Within DFT-PBEsol, wurtzite AlN doped with La (16.7% of all cation sites), with the dopants restricted to alternating c-planes (Al40La8N48 supercell, cell relaxed to zero stress, no domain walls) (remark: not checked against measurements) is found to have an e33 piezoelectric coefficient of 1.25 C/m2, an e31 piezoelectric coefficient of -0.52 C/m2, an e15 piezoelectric coefficient of -0.57 C/m2 and an e31,f of -0.94 C/m2.

polar o-ZrO2 with 12.5% of the cations replaced by Dy and 3.12% of the O sites left vacant as compensation (no applied stress, random alloy modelled by one Zr28Dy4O62 SQS, single-domain, axis convention: 1 the longest axis, 3 parallel to P on the fluorite-referenced branch) was studied in DFT (LDA) (remark: not checked against measurements; a more distorted form of the stress-free polar phase is lower), where its e33 piezoelectric coefficient equals -1.09 C/m2, its e31 piezoelectric coefficient equals 1.20 C/m2, its e32 piezoelectric coefficient equals -1.11 C/m2, its e15 piezoelectric coefficient equals 0.16 C/m2 and its e24 piezoelectric coefficient equals 0.93 C/m2.

wz-AlN:Li,Ti with 4.17% Li and 8.33% Ti as percentages of all cation sites (zero stress, one Al42Ti4Li2N48 special quasirandom structure (SQS), single-domain) was studied in DFT (r2SCAN) (remark: not checked against measurements), where its e33 piezoelectric coefficient equals 1.58 C/m2, its e31 piezoelectric coefficient equals -0.54 C/m2, its e15 piezoelectric coefficient equals -0.25 C/m2 and its e31,f equals -1.08 C/m2.

wurtzite Al0.67Sc0.33N with Ga on 8.33% of the cation sites ((0001) film at -1% biaxial strain, one quasi-random Al28Sc16Ga4N48 cell, single domain) was studied in DFT (LDA) (remark: not checked against measurements), where its e33 piezoelectric coefficient equals 2.34 C/m2, its e31 piezoelectric coefficient equals -0.80 C/m2, its e15 piezoelectric coefficient equals -0.34 C/m2 and its e31,f equals -2.31 C/m2.

wurtzite ZnO doped with 8.33% Ca on the cation sites ((0001)-oriented film at +3% biaxial strain, single Zn44Ca4O48 special quasirandom structure, monodomain) was studied in DFT-PBEsol (remark: not checked against measurements), where its e33 piezoelectric coefficient equals 1.91 C/m2, its e31 piezoelectric coefficient equals -0.38 C/m2, its e15 piezoelectric coefficient equals -0.35 C/m2 and its e31,f equals -1.72 C/m2.

Within DFT-PBEsol, wurtzite AlN with Mg on 16.7% of the cation sites and Zr on 16.7% of the cation sites ((0001) film at +2% biaxial strain, one quasi-random Al32Mg8Zr8N48 cell, single domain) (remark: not checked against measurements) is found to have an e33 piezoelectric coefficient of 3.26 C/m2, an e31 piezoelectric coefficient of -0.68 C/m2, an e15 piezoelectric coefficient of -0.18 C/m2 and an e31,f of -3.11 C/m2.

wz-AlN:Mg,Zr with 8.33% Mg and 8.33% Zr as percentages of all cation sites ((0001)-oriented film at +2% biaxial strain, single Al40Mg4Zr4N48 special quasirandom structure, monodomain) was studied in DFT (LDA) (remark: not checked against measurements), where its e33 piezoelectric coefficient equals 2.70 C/m2, its e31 piezoelectric coefficient equals -0.65 C/m2, its e15 piezoelectric coefficient equals -0.22 C/m2 and its e31,f equals -2.06 C/m2.

Within r2SCAN+rVV10, wurtzite BeO with Zn on 8.33% of the cation sites (stress-free, one quasi-random Be44Zn4O48 cell, single domain) (remark: not checked against measurements) is found to have an e33 piezoelectric coefficient of 0.41 C/m2, an e31 piezoelectric coefficient of -0.24 C/m2, an e15 piezoelectric coefficient of -0.09 C/m2 and an e31,f of -0.33 C/m2.

Within DFT (r2SCAN), wurtzite AlN with In on 16.7% of the cation sites (stress-free, one quasi-random Al40In8N48 cell, single domain) (remark: not checked against measurements) is found to have an e33 piezoelectric coefficient of 1.32 C/m2, an e31 piezoelectric coefficient of -0.57 C/m2, an e15 piezoelectric coefficient of -0.34 C/m2 and an e31,f of -0.95 C/m2.

wurtzite ZnO doped with 50% Mg on the cation sites (zero stress, one Zn24Mg24O48 special quasirandom structure (SQS), single-domain) was studied in DFT (r2SCAN) (remark: not checked against measurements), where its e33 piezoelectric coefficient equals 1.48 C/m2, its e31 piezoelectric coefficient equals -0.64 C/m2, its e15 piezoelectric coefficient equals -0.45 C/m2 and its e31,f equals -1.46 C/m2.

polar orthorhombic (space group No. 29) Hf0.5Zr0.5O2 co-substituted with La (3.12% of cation sites) and Ga (3.12% of cation sites) plus compensating O-site vacancies (1.56% of O sites) (no applied stress, random alloy modelled by one Hf15Zr15LaGaO63 SQS, single-domain, axis convention: 1 the longest axis, 3 parallel to P on the fluorite-referenced branch) was studied in DFT (LDA) (remark: not checked against measurements), where its e33 piezoelectric coefficient equals -1.87 C/m2, its e31 piezoelectric coefficient equals -1.19 C/m2, its e32 piezoelectric coefficient equals -1.67 C/m2, its e15 piezoelectric coefficient equals -0.13 C/m2 and its e24 piezoelectric coefficient equals 0.57 C/m2.

Within r2SCAN+rVV10, cation-codoped polar orthorhombic ZrO2 containing Lu (6.25% of cation sites) and Nb (6.25% of cation sites) (no applied stress, random alloy modelled by one Zr28Lu2Nb2O64 SQS, single-domain, axis convention: 1 the longest axis, 3 parallel to P on the fluorite-referenced branch) (remark: not checked against measurements) is found to have an e33 piezoelectric coefficient of -1.67 C/m2, an e31 piezoelectric coefficient of -1.85 C/m2, an e32 piezoelectric coefficient of -1.93 C/m2, an e15 piezoelectric coefficient of -0.27 C/m2 and an e24 piezoelectric coefficient of 0.78 C/m2.

polar orthorhombic (Pca21) Hf0.5Zr0.5O2 with Sr on 6.25% of the cation sites and compensating vacancies on 3.12% of the O sites ((001) film at -2% biaxial strain, one quasi-random Hf15Zr15Sr2O62 cell, single domain, axis 1 the long one and 3 along the polarization as counted from fluorite) was studied in DFT (LDA) (remark: not checked against measurements; functionals disagree widely), where its e33 piezoelectric coefficient equals -1.29 C/m2.

polar orthorhombic (Pca21) ZrO2 with Ca on 3.12% of the cation sites and Ta on 6.25% of the cation sites (stress-free, one quasi-random Zr29Ta2CaO64 cell, single domain, axis 1 the long one and 3 along the polarization as counted from fluorite) was studied in DFT-PBEsol (remark: not checked against measurements), where its e33 piezoelectric coefficient equals -1.50 C/m2, its e31 piezoelectric coefficient equals -1.64 C/m2, its e32 piezoelectric coefficient equals -1.74 C/m2, its e15 piezoelectric coefficient equals -0.24 C/m2 and its e24 piezoelectric coefficient equals 0.80 C/m2.

polar o-ZrO2 with 6.25% of the cations replaced by Al, placed by filling adjacent cation planes normal to its b axis in turn, and 1.56% of the O sites vacant for compensation (zero stress, Zr30Al2O63 supercell, single domain, axis 1 ∥ long axis, axis 3 ∥ P (fluorite reference)) was studied in hybrid DFT (HSE06) (remark: not checked against measurements), where its e33 piezoelectric coefficient equals -1.57 C/m2, its e31 piezoelectric coefficient equals -2.19 C/m2, its e32 piezoelectric coefficient equals -1.70 C/m2, its e15 piezoelectric coefficient equals -0.30 C/m2 and its e24 piezoelectric coefficient equals 0.74 C/m2.

Within hybrid DFT (HSE06), wz-GaN:Ca,Zr with 25% Ca and 25% Zr as percentages of all cation sites (zero stress, one Ga24Ca12Zr12N48 special quasirandom structure (SQS), single-domain) (remark: not checked against measurements) is found to have an e33 piezoelectric coefficient of 2.01 C/m2, an e31 piezoelectric coefficient of -0.49 C/m2, an e15 piezoelectric coefficient of -0.23 C/m2 and an e31,f of -1.87 C/m2.

ferroelectric orthorhombic (Pca2_1) HfO2 with 4.69% uncompensated oxygen vacancies (per O site) (zero stress, Hf32O61 supercell, single domain, axis 1 ∥ long axis, axis 3 ∥ P (fluorite reference)) was studied in hybrid DFT (HSE06) (remark: not checked against measurements), where its e33 piezoelectric coefficient equals -1.57 C/m2, its e31 piezoelectric coefficient equals -1.58 C/m2, its e32 piezoelectric coefficient equals -1.33 C/m2, its e15 piezoelectric coefficient equals -0.22 C/m2 and its e24 piezoelectric coefficient equals 0.57 C/m2.

wurtzite AlN doped with 16.7% Gd on the cation sites ((0001)-oriented film at +3% biaxial strain, single Al40Gd8N48 special quasirandom structure, monodomain) was studied in DFT (LDA) (remark: not checked against measurements), where its e33 piezoelectric coefficient equals 2.42 C/m2, its e31 piezoelectric coefficient equals -0.62 C/m2, its e15 piezoelectric coefficient equals -0.23 C/m2 and its e31,f equals -1.77 C/m2.

Within DFT-PBEsol, polar o-ZrO2 with 3.12% of the cations replaced by Mg and 1.56% of the O sites left vacant as compensation ((111) thin film under +2% epitaxial strain, equal biaxial, one Zr31MgO63 SQS supercell, single-domain, Cartesian 1 along the longest lattice vector of the polar cell, 3 along +P with fluorite as the zero of polarization) (remark: not checked against measurements) is found to have an e33 piezoelectric coefficient of -1.21 C/m2, an e31 piezoelectric coefficient of -1.97 C/m2, an e32 piezoelectric coefficient of -1.86 C/m2, an e15 piezoelectric coefficient of -0.31 C/m2 and an e24 piezoelectric coefficient of 0.85 C/m2.

wz-AlN:Zn,Hf with 25% Zn and 25% Hf as percentages of all cation sites (zero stress, one Al24Zn12Hf12N48 special quasirandom structure (SQS), single-domain) was studied in DFT-PBEsol (remark: not checked against measurements), where its e33 piezoelectric coefficient equals 3.10 C/m2, its e31 piezoelectric coefficient equals -0.57 C/m2, its e15 piezoelectric coefficient equals -0.29 C/m2 and its e31,f equals -2.70 C/m2.

cerium-doped ZrO2 in the polar Pca2_1 phase, Ce on 3.12% of cation sites (no applied stress, random alloy modelled by one Zr31CeO64 SQS, single-domain, axis convention: 1 the longest axis, 3 parallel to P on the fluorite-referenced branch) was studied in hybrid DFT (HSE06) (remark: not checked against measurements), where its e33 piezoelectric coefficient equals -1.45 C/m2, its e31 piezoelectric coefficient equals -2.01 C/m2, its e32 piezoelectric coefficient equals -1.82 C/m2, its e15 piezoelectric coefficient equals -0.31 C/m2 and its e24 piezoelectric coefficient equals 0.65 C/m2.

wurtzite Al0.75Sc0.25N doped with Mg on 12.5% of cation sites and charge-compensated by vacancies on 4.17% of the N sites (zero stress, one Al30Sc12Mg6N46 special quasirandom structure (SQS), single-domain) was studied in DFT-PBEsol (remark: not checked against measurements), where its e33 piezoelectric coefficient equals 2.68 C/m2, its e31 piezoelectric coefficient equals -0.66 C/m2, its e15 piezoelectric coefficient equals -0.23 C/m2 and its e31,f equals -2.52 C/m2.

Within DFT-PBEsol, polar o-HfO2 with 18.8% of the cations replaced by Nd and 4.69% of the O sites left vacant as compensation (no applied stress, random alloy modelled by one Hf26Nd6O61 SQS, single-domain, axis convention: 1 the longest axis, 3 parallel to P on the fluorite-referenced branch) (remark: not checked against measurements; the polar phase is strongly distorted) is found to have an e33 piezoelectric coefficient of -0.76 C/m2, an e31 piezoelectric coefficient of -0.79 C/m2, an e32 piezoelectric coefficient of -0.58 C/m2, an e15 piezoelectric coefficient of 0.12 C/m2 and an e24 piezoelectric coefficient of 0.45 C/m2.

Within DFT-PBEsol, polar orthorhombic (Pca21) HfO2 with Gd on 6.25% of the cation sites, Si on 3.12% of the cation sites and compensating vacancies on 1.56% of the O sites (stress-free, one quasi-random Hf29Gd2SiO63 cell, single domain, axis 1 the long one and 3 along the polarization as counted from fluorite) (remark: not checked against measurements) is found to have an e33 piezoelectric coefficient of -0.80 C/m2, an e31 piezoelectric coefficient of -0.82 C/m2, an e32 piezoelectric coefficient of -0.94 C/m2, an e15 piezoelectric coefficient of 0.03 C/m2 and an e24 piezoelectric coefficient of 0.72 C/m2.